First-principles data

According to DFT (r2SCAN), a Zn atom (bonded to 4 O; 3.95 Å from the defect) at an O vacancy holding two H (charge +2; as one H on metal and a hydroxyl; the missing O was bonded to 2 In and 2 Zn; nearest metals Zn at 2.2 Å, In at 2.2 Å, Zn at 2.3 Å, In at 2.6 Å and In at 2.9 Å) in amorphous In-Zn mixed oxide with a molar In-to-Zn ratio of 2:1 (remark: not checked against measurements; a learned potential made the glass; includes a lasting rearrangement of the glass; without the cell's charged background, about 0.2 eV higher per unit of positive charge; with the core hole its sign may differ) has an initial-state Zn 1s core-level shift (CLS) from the mean Zn binding energy in the defect-free film of -0.32 eV and an initial-state Zn 1s core-level shift (CLS) from the same atom's binding energy in the pristine structure of -0.11 eV.
According to DFT (r2SCAN), a Be atom occupying a Ti lattice site in Si2Ti (#70) (remark: not checked against measurements) has a Be impurity formation energy, referenced to bulk Be and bulk Ti of 4.01 eV.
According to hybrid DFT (HSE06), F on O's site next to F on O's site in cubic Sc2O3 (Ia-3) (in its lowest form at each charge) (remark: the pair may not be bound; not checked against measurements) has a Fermi level above EV at which the stable charge state changes between +2 and 0, for a hydrostatic volume change of -1.5% of 5.037 eV, a Fermi level above EV at which the stable charge state changes between +2 and 0, for a hydrostatic volume change of +1.5% of 5.002 eV, a (+2/0) transition level above the valence band maximum under -2% biaxial (001) in-plane strain, for the lowest-energy orientation of 4.953 eV, a (+2/0) transition level above the valence band maximum under +2% biaxial (001) in-plane strain, for the lowest-energy orientation of 4.898 eV, a (+2/0) charge transition level above the VBM at -1% strain under uniaxial stress along [110], most favorable defect orientation of 5.008 eV and a (+2/0) charge transition level above the VBM at +1% strain under uniaxial stress along [110], most favorable defect orientation of 4.988 eV.
At the HSE06 at r2SCAN's lattice level, the complex formed by a N atom occupying an O lattice site and an Y atom occupying a Hf lattice site in ferroelectric orthorhombic HfO2 (charge +1, at a 3-fold site of O, C1 symmetry, local vibrational mode: the only one, mainly a stretch of O-N) (remark: its lab check passed, but had no case like this) shows a vibrational frequency in the harmonic approximation of 1144 cm-1.
At the hybrid DFT (HSE06) level, a regular Hf atom (as a self-trapping site) near the interface of amorphous HfO2 on amorphous InGaZn4O7 (0.6 Å into the amorphous HfO2 from interface 1, at a site bonded to 5 O) (remark: one site in one model; shallow levels aren't counted) shows a q for E_VBM ≤ EF ≤ E_CBM in a-InGaZn4O7 of 0.00 e.
According to hybrid DFT (HSE06), the complex formed by a Hf atom occupying an In lattice site and interstitial O in bixbyite In2O3 (#206) (charge 0, spin 1/2, on the In site with 6 O at a mean 2.19 Å, about C1 symmetry, nucleus: O with 1 Hf at 2.01 Å, 1 O at 2.09 Å and 1 In at 2.10 Å, part of the defect and with the most spin) (remark: this charge is never the stable one) has an a_iso(¹⁷O) of -47.9 MHz, a ¹⁷O anisotropic HFCC A_aniso (A∥ = A_iso + 2A_aniso) of -92.5 MHz, a CQ(¹⁷O) of -9.57 MHz, a η_EFG of 0.49, a N↑ − N↓ in the atom's Voronoi cell of 0.575 electrons and a site-projected net spin of s character (PAW sphere) of 0.010 electrons.
At the hybrid DFT (HSE06) level, the complex formed by a Ga atom occupying a Zr lattice site and a Ga atom occupying a Zr lattice site in baddeleyite (O2Zr) (charge -1, spin 1/2, about C1 symmetry, nucleus: O with 4 Zr at 2.15 to 2.29 Å, 2.85 Å from the atom with the most spin) (remark: this charge is never the stable one) shows a ¹⁷O A-tensor eigenvalue of smallest magnitude of -0.48 MHz, a principal component of A(¹⁷O) with the second-largest magnitude of -0.53 MHz, a largest-magnitude principal value of the ¹⁷O hyperfine tensor of -9.10 MHz and a core spin-polarisation contribution to A_iso(¹⁷O) of 2.09 MHz.
At the PBE0-D3(BJ)/SMD//B3LYP-D4 with 12 explicit outer waters level, [Y(SO4)(H2O)7]⁺ + SO4²⁻ ⇌ [Y(SO4)2(H2O)6]⁻ + H2O (aq) (ligand, in any protonation state: sulfate) (remark: the same calculation in ωB97M-V/SMD missed its lab check; the method's mean absolute error on like measurements is 3.3 log units) shows a log10 of the complex formation constant at 25 °C of 5.4.
At the harmonic transition-state theory on rev-vdW-DF2 level, the reaction SiN(C(CH3)(NCH3))(CH3)* → Me-amd* + Si* on Co/Si-terminated CoSi2(110) (Me-amd: N,N'-dimethylacetamidinate) (remark: this method missed its lab check on barriers) shows a log10 of the forward rate constant in s⁻¹ at 200 °C of 5.1, a log10 of the forward rate constant in s⁻¹ at 300 °C of 6.3, a log10 of the forward rate constant in s⁻¹ at 400 °C of 7.1 and a log10 of the reverse reaction rate per site in s⁻¹ at unit coverages and 300 °C of 8.2.
At the DD-PBE0 on HSE06 geometries level, the complex formed by a C atom occupying an O lattice site and a S atom occupying an O lattice site in alpha-quartz O2Si (#154) (charge +1, spin 1/2, about C1 symmetry, nucleus: S with 1 C at 1.76 Å and 2 Si at 2.18 to 2.27 Å, part of the defect, 1.76 Å from the atom with the most spin) (remark: the isotropic part lacks core polarization) shows an isotropic component of the sulfur-33 hyperfine interaction of 25.6 MHz and a ³³S axial hyperfine coupling constant b (where A∥ = a + 2b) of 8.52 MHz.
According to PBEsol on rescaled r2SCAN geometries, a free-standing 1.61 nm thick (10-10) film of TaSi2 (P6222) (23 atomic layers, both faces Si-terminated and cut 0.66 Å above the next Si layer) (remark: not checked against measurements) has an excess energy with respect to bulk at 0 K with diamond-cubic silicon as the reference for surplus atoms of 0.235 eV per atom and a 0 K surface excess energy per nominal area with a diamond-cubic silicon reservoir for off-stoichiometric atoms of 2.11 J/m2.
At the ωB97M-V//ωB97X-D3(BJ) level, the addition reaction VOCl3 + HI → V(OH)Cl3I in the gas phase (remark: not checked against measurements) shows an enthalpic barrier at 298 K from infinitely separated reactants along the singlet reaction path of 115.0 kJ mol⁻¹.
According to ωB97M-V/SMD//B3LYP-D4, the first TS of aqueous HF-mediated Hf-N bond cleavage in the oxidised Hf nitride surface model cluster HfF3-NH2 (3 further explicit waters, etchant at 1 mol/L, a path on which the metal first binds the new group; at this point: Hf-F forms and H transfer) has a Hf–N(leaving group) Wiberg bond index of 0.36, a charge of the central Hf in Knizia's intrinsic atomic orbital scheme of 1.82 e, a net atomic charge of the leaving N from IAO population analysis of -0.79 e and a Hf-F WBO (bond being formed) of 0.13.
At the DFT (PBEsol) level, diffusion of Zr along the Cu(111)–Ru(0001) coincidence boundary (domain matching at 13:12 surface unit cells, 16.1° twist, Ru carrying strains of -2.7% and -2.7%) (remark: the same calculation in r2SCAN missed its lab check; an idealized interface) shows a migration energy of the Zr–vacancy pair on Cu sites along [-101] of 1.10 eV and a migration energy of the Zr–vacancy pair on Cu sites along [1-21] of 1.10 eV.
According to HISS, interstitial Al in AlN (spin-polarized, total moment 1 μB at charge state 0 and 0 μB at charge state -1, not the lowest-energy structure but a metastable one at charge state -1) has a generalised configuration coordinate offset ΔQ between the 0 and -1 charge states of 1.71 amu^½ Å and a largest shift in atomic position between the relaxed 0 and -1 charge states of 0.14 Å.
According to r2SCAN+rVV10, the reaction La-O + H2S → La-SH + H-O of one molecule with one La-O bond in glassy La2Si2O7 (for one 2.41 Å bond chosen for a low-energy transition state, attacked La bonded to 7 O, leaving O bonded to 1 Si and 2 La at 97° and 121° to that bond) (remark: a learned potential made the glass; other bonds change too) has a zero-point energy correction to the pre-reaction complex energy (relative to the free gas and the empty glass) of 0.08 eV.
According to harmonic transition-state theory on r2SCAN+rVV10//rev-vdW-DF2, the reaction NiCp(NO)* → Ni(cyclo[CCHCHCHCH])(NO)* + H* on Al/Ni-terminated NiAl(110) precovered with 22.4 Ni per nm² (surface cell area 0.94 nm²) (remark: the same calculation in rev-vdW-DF2 missed its lab check on clean surfaces' barriers; the surface itself rearranges; may include the slab's own magnetism; the layer rearranges into a higher form than its reference, and a lower one may exist; may be too fast, as any rise to the separated fragments isn't counted) has a common logarithm of the reaction probability per molecule striking the surface from the gas at 300 °C of 0.0.
At the DFT (r2SCAN) level, ZnTe (F-43m) with Ga on 6.25% of the Zn sites (1.1×10²¹ cm⁻³) (periodic array of neutral dopants, at the undoped r2SCAN+rVV10 lattice, no spin-orbit coupling) (remark: not checked against measurements; its carriers are neither clearly free nor bound) shows a net magnetisation per impurity atom of 0.91 μB, a magnetisation projected onto the Ga atom of 0.23 μB and a magnetic moment on the atoms neighboring Ga of 0.37 μB.
According to DFT (r2SCAN), BP (F-43m) (in tension along [100], other stresses relaxed) has a strain perpendicular to both the pulling direction and [010] at 1% axial extension of -0.2 %, a strain perpendicular to both the pulling direction and [010] at 2.5% axial extension of -0.4 %, a strain perpendicular to both the pulling direction and [010] at 5% axial extension of -0.7 %, a strain perpendicular to both the pulling direction and [010] at 7.5% axial extension of -0.9 %, a strain perpendicular to both the pulling direction and [010] at 10% axial extension of -1.1 % and a strain perpendicular to both the pulling direction and [010] at 12.5% axial extension of -1.2 %.
At the ωB97M-V//ωB97X-D3(BJ) level, the gas-phase dissociative ionization of GaCl2[N(SiMe3)2] by electron impact into GaCl2⁺, neutral N(SiMe3)2 and 2 electrons (hmds: bis(trimethylsilyl)amido) (remark: not checked against measurements) shows a thermochemical reaction threshold ΔE(0 K) of 12.07 eV.
At the LAK on r2SCAN geometries level, an In atom (neighbours O at 2.10, 2.11, 2.28, 2.29 and 2.32 Å; H at 1.90 Å; nearest metal In at 3.00 Å; 1.9 Å from the defect) at an O vacancy holding one H (charge 0; as H on metal; the missing O was bonded to 2 In and 1 Zn; nearest metals In at 1.6 Å, Zn at 2.4 Å, In at 2.4 Å, Ga at 3.0 Å and In at 3.7 Å) in a-InGaZnO4 at a low density of 4.75 g/cm³ (remark: not checked against measurements; a learned potential made the glass; it may ionize in a larger cell; the isotropic part lacks core polarization; this form is never the stable one in HSE06) shows a Fermi contact term for ¹¹⁵In of 654 MHz, a ¹¹⁵In hyperfine coupling tensor principal component (smallest in magnitude) of 629 MHz, an A_mid(¹¹⁵In) (hyperfine principal value of intermediate magnitude) of 631 MHz and a ¹¹⁵In hyperfine interaction along the principal axis of strongest coupling of 703 MHz.
At the r2SCAN+rVV10 level, rocksalt-structured GaN with 4.17% of its cation sites taken by Li and 4.17% by Ta (zero external stress, random alloy modelled by one Ga44Li2Ta2N48 SQS) shows a Q_Bader(Ga), mean of 1.75 e, a Q_Bader(Ta), mean of 2.67 e, a Q_Bader(Li), mean of 0.89 e and a Q_Bader(N), mean of -1.76 e.
At the RPBE ΔSCF on r2SCAN+rVV10 geometries level, a C atom (bonded to O and Co, and to 2 Ru and Al of the surface; one of 2 alike) of intact adsorbed dicobalt hexacarbonyl tert-butylacetylene on clean RuAl(110) surface (adsorbed at a surface density of 1.00 × 10¹⁴ per cm²) (remark: its lab check passed, but had no case like this; partly dissociated, with a bond stretched by over 18%; at best metastable, as a reacted form is lower) shows a C 1s core-level binding energy (CLBE, Fermi-level reference, aligned to one measured peak) of 285.34 eV.
At the hybrid DFT (HSE06) level, B on Si's site next to Si on N's site in beta-Si3N4 (P63/m) (charge +1, spin 1/2, on the N site with 3 Si at a mean 1.73 Å, about C1 symmetry, nucleus: Si with 3 N at 1.70 to 1.73 Å and 1 Si at 2.21 Å, 2.21 Å from the atom with the most spin) (remark: the isotropic part lacks core polarization) shows a ²⁹Si a_iso of -26.3 MHz and an anisotropic part b of the silicon-29 hyperfine interaction (where A∥ = a + 2b) of -3.61 MHz.